Within HSE06 hybrid DFT, CsRbCd2SbAs [Amm2] is found to have a calculated electronic band gap of 0.50 eV. Ca2OS [Pmmn] was studied in HSE06 hybrid DFT, where its calculated electronic band gap equals 3.53 eV. Within HSE06 hybrid DFT, RbMg4Bi3 [P4/mmm] is found to have a calculated electronic band gap of 1.03 eV. Within PBEsol+DMFT, cubic perovskite caesium manganese chloride (biaxial ε∥ = -1.5%, (001) plane) is found to have a calculated electronic band gap of 4.37 eV.